## ordered In0.875Al0.125P (space group F-43m)
r2SCAN and r2SCAN+rVV10 results
remark: signs depend on the cell's orientation
ionic contribution to the electro-optic coefficient r41: -0.57 pm/V

## AgZn2GaO4 (space group I-42m)
r²SCAN results
remark: signs depend on the cell's orientation
ionic contribution to the electro-optic coefficient r63: 0.01 pm/V
ionic contribution to the electro-optic coefficient r41: 1.18 pm/V

## Sr6Bi2O11 (space group P1)
r²SCAN results
remark: signs depend on the cell's orientation
ionic contribution to the electro-optic coefficient r31: 0.67 pm/V
ionic contribution to the electro-optic coefficient r43: 0.38 pm/V
ionic contribution to the electro-optic coefficient r32: 0.32 pm/V
ionic contribution to the electro-optic coefficient r41: -0.48 pm/V
ionic contribution to the electro-optic coefficient r63: -0.25 pm/V
ionic contribution to the electro-optic coefficient r22: -0.32 pm/V

## 4H-ZnS
r²SCAN results
remark: signs depend on the cell's orientation
ionic contribution to the electro-optic coefficient r33: -0.49 pm/V
ionic contribution to the electro-optic coefficient r13: 0.28 pm/V
ionic contribution to the electro-optic coefficient r51: 0.28 pm/V

## TbBS3 (space group Pna2_1)
r²SCAN results
remark: signs depend on the cell's orientation
ionic contribution to the electro-optic coefficient r42: -1.46 pm/V
ionic contribution to the electro-optic coefficient r23: -1.14 pm/V
ionic contribution to the electro-optic coefficient r33: 0.30 pm/V
ionic contribution to the electro-optic coefficient r13: -0.34 pm/V
ionic contribution to the electro-optic coefficient r51: -0.47 pm/V

## K2ZnP4O12 (space group Cc)
r²SCAN results
remark: signs depend on the cell's orientation
ionic contribution to the electro-optic coefficient r33: -1.08 pm/V
ionic contribution to the electro-optic coefficient r13: 0.65 pm/V
ionic contribution to the electro-optic coefficient r42: 0.52 pm/V
ionic contribution to the electro-optic coefficient r21: 0.23 pm/V
ionic contribution to the electro-optic coefficient r51: 0.21 pm/V
ionic contribution to the electro-optic coefficient r53: -0.15 pm/V

## Cu3VTeS3 (space group R3m)
r²SCAN results
remark: signs depend on the cell's orientation
ionic contribution to the electro-optic coefficient r13: 0.00 pm/V
ionic contribution to the electro-optic coefficient r33: 0.16 pm/V
ionic contribution to the electro-optic coefficient r51: -0.48 pm/V
ionic contribution to the electro-optic coefficient r22: -0.12 pm/V

## ZnO (space group R3m)
r²SCAN results
remark: signs depend on the cell's orientation
ionic contribution to the electro-optic coefficient r33: -0.63 pm/V
ionic contribution to the electro-optic coefficient r13: -0.07 pm/V
ionic contribution to the electro-optic coefficient r51: 0.16 pm/V
ionic contribution to the electro-optic coefficient r22: -0.04 pm/V

## LaP2 (space group Cc)
r²SCAN results
remark: signs depend on the cell's orientation
ionic contribution to the electro-optic coefficient r11: -0.22 pm/V
ionic contribution to the electro-optic coefficient r33: -0.88 pm/V
ionic contribution to the electro-optic coefficient r42: -0.14 pm/V
ionic contribution to the electro-optic coefficient r62: 0.36 pm/V
ionic contribution to the electro-optic coefficient r23: -0.33 pm/V
ionic contribution to the electro-optic coefficient r21: 0.19 pm/V

## Ag3PO4 (space group R3c)
r²SCAN results
remark: signs depend on the cell's orientation
ionic contribution to the electro-optic coefficient r13: -3.35 pm/V
ionic contribution to the electro-optic coefficient r22: 1.63 pm/V
ionic contribution to the electro-optic coefficient r51: -1.02 pm/V
ionic contribution to the electro-optic coefficient r33: 0.91 pm/V

## ZnIn2TeSe3 (space group P1)
r2SCAN and r2SCAN+rVV10 results
remark: signs depend on the cell's orientation
ionic contribution to the electro-optic coefficient r63: 0.92 pm/V
ionic contribution to the electro-optic coefficient r52: 0.39 pm/V
ionic contribution to the electro-optic coefficient r41: 0.28 pm/V
ionic contribution to the electro-optic coefficient r13: 0.44 pm/V
ionic contribution to the electro-optic coefficient r43: 0.45 pm/V
ionic contribution to the electro-optic coefficient r22: 0.45 pm/V

## MgZrO3 (space group R3c)
r²SCAN results
remark: signs depend on the cell's orientation
ionic contribution to the electro-optic coefficient r33: 7.20 pm/V
ionic contribution to the electro-optic coefficient r22: -1.27 pm/V
ionic contribution to the electro-optic coefficient r51: 1.63 pm/V
ionic contribution to the electro-optic coefficient r13: -0.39 pm/V